{"formula": "α-GaN", "case": "point defect Ti_{i}, charge +2, spin 1, about C3v symmetry, nucleus: Ga with 4 N at 1.82 to 2.12 Å and 1 Ti at 2.34 Å, 2.34 Å from the atom with the most spin, mean of 3 alike", "xc": "DD-PBE0 on HSE06 geometries", "remark": "the isotropic part lacks core polarization", "isotropic ⁶⁹Ga hyperfine coupling a [MHz]": 40.6, "axial ⁶⁹Ga hyperfine coupling b (A∥ = a + 2b) [MHz]": 8.03}